First-principles data

amorphous SiO₂ with 4.1 OH/nm², reaction O-H* + HfCl4 → O-HfCl3* + HCl at a full inhibitor layer of (3-aminopropyl)triethoxysilane (bound by APTES + H* → SiC7H18NO2* + C2H6O; 1.4 per nm²), in-plane cell area 1.45 nm², pressure of the gas 10 Pa
functional: transition-state theory on HSE06-D3(BJ)//r2SCAN+rVV10
remark: not checked against measurements; from a constrained structure, not a true saddle; one patch of a glass that a learned potential made; the products lie above the transition state; the slab has a lower form; with estimated vibrations
lg(r_net / s⁻¹) per site, competing pathways excluded, T = 150 °C: 4.2
lg(r_net / s⁻¹) per site, competing pathways excluded, T = 250 °C: 4.1
lg(r_net / s⁻¹) per site, competing pathways excluded, T = 350 °C: 4.1

bare W(110) surface, reaction Ru(tmm)(CO)3 → Ru(tmm)(CO)2* + CO* (Ru(tmm)(CO)3 = tricarbonyl(trimethylenemethane)ruthenium) at a full inhibitor layer of 3-hexyne (bound by hexyne → C6H9* + ½ H2; 3.4 per nm²), in-plane cell area 1.48 nm², pressure of the gas 10 Pa
functional: transition-state theory on rev-vdW-DF2//r2SCAN+rVV10
remark: not checked against measurements; a higher saddle may lie on the way; with estimated vibrations
lg(r_net / s⁻¹) per site, competing pathways excluded, T = 150 °C: -30.8
lg(r_net / s⁻¹) per site, competing pathways excluded, T = 250 °C: -25.6
lg(r_net / s⁻¹) per site, competing pathways excluded, T = 350 °C: -22.0

bare Cu(111) surface, reaction HfCl4 → HfCl3* + Cl* at a full inhibitor layer of pivalic acid (bound by tBuCOOH → C5H9O2* + ½ H2; 3.4 per nm²), less one molecule per cell,, in-plane cell area 1.48 nm², pressure of the gas 10 Pa
functional: transition-state theory on optB88-vdW//r2SCAN+rVV10
remark: not checked against measurements; the inhibitors move aside, over an unknown barrier; the product can fall back, so it assumes a further step that takes 1 s; with estimated vibrations
lg(r_net / s⁻¹) per site, competing pathways excluded, T = 150 °C: -2.1
lg(r_net / s⁻¹) per site, competing pathways excluded, T = 250 °C: -1.5
lg(r_net / s⁻¹) per site, competing pathways excluded, T = 350 °C: -1.1

pristine TiN(100), reaction [CH3O]* + Hf(NMe2)4 → NMe2* + [CH3O]Hf(NMe2)3 (Hf(NMe2)4 = tetrakis(dimethylamido)hafnium) at a full inhibitor layer of trimethoxy(propyl)silane (bound by Si(nPr)(OMe)3 → SiC5H13O2* + CH3O*; 1.7 per nm²), less one molecule per cell,, in-plane cell area 1.78 nm², pressure of the gas 10 Pa
functional: transition-state theory on rev-vdW-DF2//r2SCAN+rVV10
remark: not checked against measurements; from a constrained structure, not a true saddle; in the adsorbed product the ligand only bridges to the surface; its electronic state is in doubt; the constraint may raise the top; the products lie above the transition state; with estimated vibrations
lg(r_net / s⁻¹) per site, competing pathways excluded, T = 150 °C: -3.0
lg(r_net / s⁻¹) per site, competing pathways excluded, T = 250 °C: -3.9
lg(r_net / s⁻¹) per site, competing pathways excluded, T = 350 °C: -4.4

amorphous HfO₂ with 6.7 OH/nm², reaction [C4H4N]* + HfCl4 → Cl* + [C4H4N]HfCl3 at a full inhibitor layer of pyrrole (bound by pyrrole + OH* → C4H4N* + H2O; 3.3 per nm²), in-plane cell area 1.19 nm², pressure of the gas 10 Pa
functional: transition-state theory on optB88-vdW//r2SCAN+rVV10
remark: not checked against measurements; from a constrained structure, not a true saddle; in the adsorbed product the ligand only bridges to the surface; one patch of a glass that a learned potential made; other bonds change too; the products lie above the transition state; with estimated vibrations
lg(r_net / s⁻¹) per site, competing pathways excluded, T = 150 °C: 3.8
lg(r_net / s⁻¹) per site, competing pathways excluded, T = 250 °C: 3.0
lg(r_net / s⁻¹) per site, competing pathways excluded, T = 350 °C: 2.4

amorphous Si3N4 with 4.3 NH2 and 4.3 NH per nm², carrying the product of Mo(CO)6 → Mo(CO)5* + CO, reaction Mo(CO)5* + H2 → Mo(CO)4(H2)* + CO, 1.16 nm² cell, gas at 10 Pa
functional: transition-state theory on ωB97M-V//r2SCAN+rVV10
remark: not checked against measurements; its edge-sharing tetrahedra may be unusually reactive; one patch of a glass that a learned potential made; the ligand could probably leave far faster unaided; the slab has a lower form
lg(r_net / s⁻¹) per site, competing pathways excluded, T = 150 °C: -8.0
lg(r_net / s⁻¹) per site, competing pathways excluded, T = 250 °C: -5.3
lg(r_net / s⁻¹) per site, competing pathways excluded, T = 350 °C: -3.5
lg(r_net / s⁻¹) per site, competing pathways excluded, T = 450 °C: -2.2

(2×1) oxygen-covered Mo(110) surface (½ ML in threefold sites), reaction aniline → C6H6N* + H* (by C-H scission, on the surface's metal atoms), in-plane cell area 1.12 nm², pressure of the gas 10 Pa
functional: transition-state theory on rev-vdW-DF2//r2SCAN+rVV10
remark: this method missed its lab check on sticking probabilities; assumes that the H is carried off; with estimated vibrations
lg(r_net / s⁻¹) per site, competing pathways excluded, T = 150 °C: -0.2
lg(r_net / s⁻¹) per site, competing pathways excluded, T = 250 °C: -0.3
lg(r_net / s⁻¹) per site, competing pathways excluded, T = 350 °C: -0.4
lg(r_net / s⁻¹) per site, competing pathways excluded, T = 450 °C: -0.5

bare Ru(0001) surface, reaction HfCp(OMe)3 → C8H13HfO3* + H* (by C-H scission; HfCp(OMe)3 = (cyclopentadienyl)trimethoxohafnium) at a full inhibitor layer of acetylacetone (enol) (bound by Hacac → C5H7O2* + ½ H2; 2.5 per nm²), in-plane cell area 1.57 nm², pressure of the gas 10 Pa
functional: transition-state theory on optB88-vdW//r2SCAN+rVV10
remark: not checked against measurements; assumes that the H is carried off; the inhibitors move aside, over an unknown barrier; with estimated vibrations
lg(r_net / s⁻¹) per site, competing pathways excluded, T = 150 °C: -7.9
lg(r_net / s⁻¹) per site, competing pathways excluded, T = 250 °C: -7.6
lg(r_net / s⁻¹) per site, competing pathways excluded, T = 350 °C: -7.3

amorphous Al₂O₃ with 7.2 OH/nm², reaction O-H* + Mo(NMe2)4 → O-Mo(NMe2)3* + HNMe2 (Mo(NMe2)4 = tetrakis(dimethylamido)molybdenum) at a full inhibitor layer of bis(dimethylamino)dimethylsilane (bound by SiMe2(NMe2)2 + H* → SiC4H12N* + C2H7N; 1.8 per nm²), in-plane cell area 1.11 nm², pressure of the gas 10 Pa
functional: transition-state theory on r2SCAN+rVV10
remark: not checked against measurements; from a constrained structure, not a true saddle; its electronic state is in doubt; one patch of a glass that a learned potential made; the slab has a lower form; with estimated vibrations
lg(r_net / s⁻¹) per site, competing pathways excluded, T = 150 °C: -8.4
lg(r_net / s⁻¹) per site, competing pathways excluded, T = 250 °C: -7.8
lg(r_net / s⁻¹) per site, competing pathways excluded, T = 350 °C: -7.4

amorphous Ta₂O₅ with 4.7 OH/nm², reaction C2H3O2* + H2 → AcOH + H* at a full inhibitor layer of acetic acid (bound by AcOH + OH* → C2H3O2* + H2O; 3.9 per nm²), in-plane cell area 1.27 nm², pressure of the gas 10 Pa
functional: transition-state theory on optB88-vdW//r2SCAN+rVV10
remark: r2SCAN+rVV10 missed its lab check on layers' densities and losses; one patch of a glass that a learned potential made; the loss may only thin the layer; the reference surface relaxed to a lower form; the slab has a lower form
lg(r_net / s⁻¹) per site, competing pathways excluded, T = 150 °C: -17.2
lg(r_net / s⁻¹) per site, competing pathways excluded, T = 250 °C: -12.6
lg(r_net / s⁻¹) per site, competing pathways excluded, T = 350 °C: -9.4
lg(r_net / s⁻¹) per site, competing pathways excluded, T = 450 °C: -7.2